{"formula": "(10-2) triclinic As5Pd4Pt16Se11 surface", "sg": "P1", "xc": "r²SCAN", "γ_surf [J m⁻²]": 0.8}
{"formula": "trigonal Cd6Nd2O9", "sg": "P-31m", "xc": "r²SCAN", "remark": "4f levels left out", "theoretical energy band gap [eV]": 1.1}
{"formula": "monoclinic AsAu2SbTe2", "sg": "P21/c", "case": "temperature: 600, bands: hse06, doping: 19", "xc": "Boltzmann transport with scattering in proportion to the density of states (r²SCAN's bands fitted to HSE06's, with spin-orbit coupling)", "Seebeck coefficient α at 600 K for 10¹⁹ cm⁻³ electron doping with relaxation time τ ∝ 1/DOS [uV/K]": -297, "S (p = 10¹⁹ cm⁻³, T = 600 K, 1/τ ∝ DOS) [uV/K]": 331}
{"formula": "(100) orthorhombic AlGd2O7Sb surface", "sg": "Imma", "xc": "r²SCAN", "γ_surf [J m⁻²]": 1.3}
{"formula": "tetragonal Mn2Pa", "sg": "I4/mmm", "xc": "r²SCAN", "enthalpy of formation [eV/atom]": 0.1}
{"formula": "tetragonal As2Be3Li3P", "sg": "P4/nmm", "xc": "r²SCAN", "mean atomic volume [Å3/atom]": 14}
{"formula": "monoclinic As12Fe3RhY", "sg": "P2/c", "xc": "DD-r²SCANH with spin-orbit coupling", "theoretical energy band gap [eV]": 0.3}
{"formula": "trigonal N13Nb2Si4Ti2W3", "sg": "P3m1", "xc": "r²SCAN", "median-to-maximum ratio of the plasma frequencies along the three principal axes": 1, "solar-weighted absorptance of a planar surface [%]": 53, "T_vis (daylight, 200 nm thick film) [%]": 2, "plasmonic figure of merit −ε′/ε″ at 555 nm": 0.00, "spectral reflectance at 555 nm [%]": 14, "variation of reflectance R with polarisation at 555 nm [points]": 2}
{"formula": "monoclinic In2Se3", "sg": "Cm", "case": "carriers: both", "xc": "HSE06 with spin-orbit coupling where it matters, at 300 K", "m*_DOS,e (HSE06) [m0]": 0.50, "HSE06 hole DOS mass [m0]": 2.87}
{"formula": "orthorhombic Hf3O8Pb", "sg": "Immm", "xc": "HSE", "theoretical energy band gap [eV]": 3.1}
{"formula": "monoclinic MgN4NaScW", "sg": "Pc", "xc": "r²SCAN", "mean atomic volume [Å3/atom]": 14}
{"formula": "(110) monoclinic Cu2GeSnSrTe4 surface", "sg": "Cm", "xc": "r²SCAN+rVV10", "γ_surf [J m⁻²]": 0.4}